crystal & method & work of separation [J m-2] & minimum atom–atom distance between film and substrate [Å] & contact potential across the interface [eV] \\
\hline
Au(100) (Fm$\bar{3}$m) with a Sr(0001) (P6$_3$/mmc) overlayer, fit 4 & r²SCAN+rVV10 & 2.38 & 2.91 & -2.37 \\